## oxygen vacancy near the a-La₂O₃/a-SiO₂ interface, 6.1 Å into the a-La₂O₃ from interface 1
DFT-r2SCAN results
remark: one site in one model; shallow levels aren't counted; a nearby site is lower; a lower state of another sort isn't counted; includes a wider rearrangement of the stack; a lower structure may be missing
stable charge with the Fermi level at the VBM of amorphous La2O3: 2 e
stable charge with the Fermi level at the CBM of amorphous La2O3: -1 e